Simulation summary

Task: estimate the SevenNet-l3i5 (machine-learned potential) result for cubic Ru<sub>2</sub>FePb (space group Fm-3m) (remark: without LO-TO splitting).
Answer: highest-frequency Γ mode without LO–TO splitting 170 cm⁻¹

Task: estimate the GGA-PBEsol result for perovskite BaZrS<sub>3</sub> ((100) biaxial strain, ε<sub>∥</sub> = +3%, ε<sub>⊥</sub> = 0).
Answer: frequency of the lowest Γ-point optical mode (negative values denote imaginary frequencies) 39.82 cm⁻¹